{"compound": "Zr3GaN", "space_group": "Cmcm", "method": "r2SCAN", "electric field gradient Vzz at Ga [×10²¹ V/m²]": 7.40, "η of the EFG at Ga": 0.59, "Ga quadrupolar coupling constant CQ (absolute value) [MHz]": 30.6, "position of the highest-frequency peak in the gallium NQR spectrum [MHz]": 16.2, "electric field gradient Vzz at N [×10²¹ V/m²]": 0.50, "η of the EFG at N": 0.76}
{"compound": "Ta14WSn", "space_group": "Cmmm", "method": "r2SCAN", "electric field gradient Vzz at W [×10²¹ V/m²]": 25.2, "η of the EFG at W": 0.19, "electric field gradient Vzz at Sn [×10²¹ V/m²]": 4.56, "η of the EFG at Sn": 0.96}
{"compound": "Fr2NaSb", "space_group": "P63/mmc", "method": "r2SCAN+rVV10", "electric field gradient Vzz at Fr [×10²¹ V/m²]": -2.16, "η of the EFG at Fr": 0.00, "electric field gradient Vzz at Na [×10²¹ V/m²]": 1.72, "η of the EFG at Na": 0.00, "Na quadrupolar coupling constant CQ (absolute value) [MHz]": 4.32, "position of the highest-frequency peak in the sodium NQR spectrum [MHz]": 2.16}
{"compound": "FrK2PdF5", "space_group": "P4/mbm", "method": "r2SCAN", "electric field gradient Vzz at Fr [×10²¹ V/m²]": -21.6, "η of the EFG at Fr": 0.00, "electric field gradient Vzz at K [×10²¹ V/m²]": -1.89, "η of the EFG at K": 0.92, "K quadrupolar coupling constant CQ (absolute value) [MHz]": 2.75, "position of the highest-frequency peak in the potassium NQR spectrum [MHz]": 1.56}
{"compound": "ScMgZnSn", "space_group": "Pmmm", "method": "r2SCAN", "electric field gradient Vzz at Sc [×10²¹ V/m²]": -0.46, "η of the EFG at Sc": 0.41, "Sc quadrupolar coupling constant CQ (absolute value) [MHz]": 2.44, "position of the highest-frequency peak in the scandium NQR spectrum [MHz]": 0.514, "electric field gradient Vzz at Mg [×10²¹ V/m²]": 0.76, "η of the EFG at Mg": 0.79}
{"compound": "SrMgZnIn2", "space_group": "I-4m2", "method": "r2SCAN", "electric field gradient Vzz at In [×10²¹ V/m²]": -1.97, "η of the EFG at In": 0.90, "In quadrupolar coupling constant CQ (absolute value) [MHz]": 36.8, "position of the highest-frequency peak in the indium NQR spectrum [MHz]": 5.72}
{"compound": "ScZr3Rh12", "space_group": "P4/mmm", "method": "r2SCAN", "electric field gradient Vzz at Sc [×10²¹ V/m²]": 0.13, "η of the EFG at Sc": 0.00, "Sc quadrupolar coupling constant CQ (absolute value) [MHz]": 0.669, "position of the highest-frequency peak in the scandium NQR spectrum [MHz]": 0.143}
{"compound": "C9H6INO", "space_group": "P21/c", "method": "r2SCAN+rVV10", "electric field gradient Vzz at O [×10²¹ V/m²]": 25.1, "η of the EFG at O": 0.50, "O quadrupolar coupling constant CQ (absolute value) [MHz]": 15.5, "position of the highest-frequency peak in the oxygen NQR spectrum [MHz]": 4.46, "electric field gradient Vzz at N [×10²¹ V/m²]": 3.50, "η of the EFG at N": 0.43}
{"compound": "C4H7N3O4S", "space_group": "P21/c", "method": "r2SCAN+rVV10", "electric field gradient Vzz at S [×10²¹ V/m²]": 5.33, "η of the EFG at S": 0.36, "S quadrupolar coupling constant CQ (absolute value) [MHz]": 8.94, "position of the highest-frequency peak in the sulfur NQR spectrum [MHz]": 4.56}
{"compound": "CaRhP", "space_group": "I41md", "method": "r2SCAN", "electric field gradient Vzz at P [×10²¹ V/m²]": 1.35, "η of the EFG at P": 0.78}
{"compound": "CuAu3", "space_group": "I4/mmm", "method": "r2SCAN", "electric field gradient Vzz at Cu [×10²¹ V/m²]": -0.10, "η of the EFG at Cu": 0.00, "Cu quadrupolar coupling constant CQ (absolute value) [MHz]": 0.507, "position of the highest-frequency peak in the copper NQR spectrum [MHz]": 0.253}
{"compound": "RbKCdH4", "space_group": "Cmcm", "method": "r2SCAN", "electric field gradient Vzz at Rb [×10²¹ V/m²]": 1.58, "η of the EFG at Rb": 0.63, "Rb quadrupolar coupling constant CQ (absolute value) [MHz]": 5.11, "position of the highest-frequency peak in the rubidium NQR spectrum [MHz]": 2.72, "electric field gradient Vzz at K [×10²¹ V/m²]": 0.84, "η of the EFG at K": 0.62}
{"compound": "SrSn4Se5", "space_group": "Immm", "method": "r2SCAN+rVV10", "electric field gradient Vzz at Sr [×10²¹ V/m²]": -2.28, "η of the EFG at Sr": 0.40, "Sr quadrupolar coupling constant CQ (absolute value) [MHz]": 16.8, "position of the highest-frequency peak in the strontium NQR spectrum [MHz]": 2.76}
{"compound": "SrY2Te4", "space_group": "Pnma", "method": "r2SCAN+rVV10", "electric field gradient Vzz at Sr [×10²¹ V/m²]": 0.88, "η of the EFG at Sr": 0.34, "Sr quadrupolar coupling constant CQ (absolute value) [MHz]": 6.48, "position of the highest-frequency peak in the strontium NQR spectrum [MHz]": 1.07}
{"compound": "silver zinc pyrophosphate", "space_group": "P42/mnm", "method": "r2SCAN", "electric field gradient Vzz at Zn [×10²¹ V/m²]": 3.48, "η of the EFG at Zn": 0.00, "Zn quadrupolar coupling constant CQ (absolute value) [MHz]": 10.3, "position of the highest-frequency peak in the zinc NQR spectrum [MHz]": 3.08, "electric field gradient Vzz at P [×10²¹ V/m²]": 6.12, "η of the EFG at P": 0.14}
{"compound": "Sr2Rh4GaAs3", "space_group": "P-4m2", "method": "r2SCAN", "electric field gradient Vzz at Sr [×10²¹ V/m²]": 1.21, "η of the EFG at Sr": 0.66, "Sr quadrupolar coupling constant CQ (absolute value) [MHz]": 8.95, "position of the highest-frequency peak in the strontium NQR spectrum [MHz]": 1.44, "electric field gradient Vzz at Ga [×10²¹ V/m²]": -3.71, "η of the EFG at Ga": 0.00}
{"compound": "Y5Fe2Zn", "space_group": "I4/mcm", "method": "r2SCAN", "electric field gradient Vzz at Fe [×10²¹ V/m²]": -4.84, "η of the EFG at Fe": 0.44, "electric field gradient Vzz at Zn [×10²¹ V/m²]": 0.99, "η of the EFG at Zn": 0.32, "Zn quadrupolar coupling constant CQ (absolute value) [MHz]": 2.93, "position of the highest-frequency peak in the zinc NQR spectrum [MHz]": 0.861}
{"compound": "Mg2ZrNi", "space_group": "P4mm", "method": "r2SCAN", "electric field gradient Vzz at Zr [×10²¹ V/m²]": 1.02, "η of the EFG at Zr": 0.00, "Zr quadrupolar coupling constant CQ (absolute value) [MHz]": 4.33, "position of the highest-frequency peak in the zirconium NQR spectrum [MHz]": 1.30, "electric field gradient Vzz at Ni [×10²¹ V/m²]": -0.75, "η of the EFG at Ni": 0.00}
{"compound": "Ag2Zn2Ga3", "space_group": "C2/m", "method": "r2SCAN", "electric field gradient Vzz at Ag [×10²¹ V/m²]": -5.60, "η of the EFG at Ag": 0.16, "electric field gradient Vzz at Zn [×10²¹ V/m²]": -4.12, "η of the EFG at Zn": 0.84, "Zn quadrupolar coupling constant CQ (absolute value) [MHz]": 12.2, "position of the highest-frequency peak in the zinc NQR spectrum [MHz]": 3.30}
{"compound": "La3PdSi3", "space_group": "Imm2", "method": "r2SCAN", "electric field gradient Vzz at Pd [×10²¹ V/m²]": 19.5, "η of the EFG at Pd": 0.02, "Pd quadrupolar coupling constant CQ (absolute value) [MHz]": 311, "position of the highest-frequency peak in the palladium NQR spectrum [MHz]": 93.3}
{"compound": "BaRhO2", "space_group": "Cmcm", "method": "r2SCAN", "electric field gradient Vzz at Ba [×10²¹ V/m²]": -13.6, "η of the EFG at Ba": 0.73, "Ba quadrupolar coupling constant CQ (absolute value) [MHz]": 77.6, "position of the highest-frequency peak in the barium NQR spectrum [MHz]": 42.1, "electric field gradient Vzz at O [×10²¹ V/m²]": -8.07, "η of the EFG at O": 0.21}
{"compound": "Y3Rh9Sn3As2", "space_group": "P-62m", "method": "r2SCAN", "electric field gradient Vzz at Y [×10²¹ V/m²]": 0.84, "η of the EFG at Y": 0.05, "electric field gradient Vzz at Sn [×10²¹ V/m²]": 0.17, "η of the EFG at Sn": 0.90, "electric field gradient Vzz at As [×10²¹ V/m²]": -2.64, "η of the EFG at As": 0.00}
{"compound": "Y3AuIn2", "space_group": "P4/mmm", "method": "r2SCAN", "electric field gradient Vzz at In [×10²¹ V/m²]": -8.88, "η of the EFG at In": 0.00, "In quadrupolar coupling constant CQ (absolute value) [MHz]": 166, "position of the highest-frequency peak in the indium NQR spectrum [MHz]": 27.6}
{"compound": "NaLi3Ge2", "space_group": "Pnma", "method": "r2SCAN", "electric field gradient Vzz at Na [×10²¹ V/m²]": -0.89, "η of the EFG at Na": 0.42, "Na quadrupolar coupling constant CQ (absolute value) [MHz]": 2.24, "position of the highest-frequency peak in the sodium NQR spectrum [MHz]": 1.15}